Calculated properties

## Sn₃SiO₈ (P3)
LDA results
theoretical band gap Eg: 2.34 eV

## Bi₅SbWO₁₂ (P1), +1.5% isotropic strain within the (010) plane
DD-PBE0 results
theoretical band gap Eg: 3.48 eV

## W₆Nb₄MoTa (I4/mmm)
HSE06 results
theoretical band gap Eg: 0.00 eV

## MnFeNiGa (F-43m), at 2.5 GPa
WC results
theoretical band gap Eg: 0.00 eV

## Rh3CuGa2 (P-3m1)
PBEsol+DMFT results
theoretical band gap Eg: 0.00 eV

## PtTeO₄ (I4̄)
HSE06 results
theoretical band gap Eg: 1.57 eV

## ZrZnF₆ (R3̄), uniaxial strain ε = -1.6% along [0001]
HSE06 results
theoretical band gap Eg: 8.75 eV

## Al₅GaSbAs₅ (P3m1), -1.5% isotropic strain within the (0001) plane
HSE06 results
theoretical band gap Eg: 1.02 eV